First-principles data

formula; system; functional; remark; average Bader charge of the first-layer atoms [e]
pseudomorphic Cu film on the bare cubic TaN(100) surface; 1 monolayer; r2SCAN+rVV10; "depends on the slab's thickness, as the crystal is unstable; includes a change of the substrate itself; a soft, vacancy-free slab, unlike the real crystal"; -0.10